With DFT (PBE), we obtain for YAl3N4 in R-3m, No. 166 a volume per atom of 10 Å³ per atom. Calculations on ScGaMgO4 in R3m, No. 160 (+1.5% biaxial strain in the (10-10) plane) with PET-MAD-S 1.6 (machine-learned potential) yield a strain energy per atom of 3.987 meV per atom and an average in-plane stress (tensile positive) of 3.754 GPa.